vapor-phase ligand metathesis of HfHI3 with BH3 giving HfH2I2 and BH2I / ωB97X-D3(BJ) / Hf-I distance (reacting bond in the first reactant) 2.64 Å / Hf-I Mayer bond order (reacting bond in the first reactant) 1.23 / Hirshfeld charge on the Hf in the first reactant 0.46 e / B-H distance (reacting bond in the second reactant) 1.20 Å / B-H Mayer bond order (reacting bond in the second reactant) 0.98 / Hirshfeld charge on the B in the second reactant 0.18 e
gas-phase HfI4 + Si2Cl6 silylation product complex before separation into Hf(SiCl3)I3 and SiCl3I, spin singlet / ωB97X-D3(BJ) / Hf-I distance (bond that the reaction breaks) 3.04 Å / Hf-I Mayer bond order (bond that the reaction breaks) 0.40 / Si-Si distance (bond that the reaction breaks) 4.73 Å / Si-Si Mayer bond order (bond that the reaction breaks) 0.00 / Hf-Si distance (bond that the reaction forms) 2.67 Å / Hf-Si Mayer bond order (bond that the reaction forms) 0.73